Computed values

| crystal | symmetry | system | theory | remark | ΔE (vs. I4/mmm phase) [meV per atom] |
|---|---|---|---|---|---|
| WZnAl2 | Pmm2, #25 | - | SCAN | doubtful: it includes the strain energy of another functional's geometry | 119.5 |
| Mn3Co4 | I4mm, #107 | - | MS1 | doubtful: it includes the strain energy of another functional's geometry | 93.13 |
| calcium dicarbide-II | - | - | PBEsol+D3 | doubtful: it includes the strain energy of another functional's geometry | -3.98 |
| Ti2Ag3 | Cmcm, #63 | - | LDA | doubtful: it includes the strain energy of another functional's geometry | -28.35 |
| hcp indium metal | P63/mmc, #194 | - | HSE06 | doubtful: it includes the strain energy of another functional's geometry | -1.39 |
| V2Al | Fmmm, #69 | - | RPA@r²SCAN | doubtful: it includes the strain energy of another functional's geometry | 44.84 |
| stannous telluride | F-43m, #216 | - | MS-B86bl | - | 213.4 |
| gallium monoselenide | Fm-3m, #225 | - | PET-OMat-S (machine-learned potential) | - | -2.22 |
| PuGa | Pm-3m, #221 | - | HSE06 | doubtful: it includes the strain energy of another functional's geometry | 249.3 |
| Ag2Zn5Al | I4/mmm | started as I4mm | RPA@r²SCAN | - | 0.27 |
| AgCu8 | C2/m, #12 | - | LDA | doubtful: it includes the strain energy of another functional's geometry | 5.95 |
| calcium dioxide | Fm-3m, #225 | - | SCAN | doubtful: it includes the strain energy of another functional's geometry | 766.9 |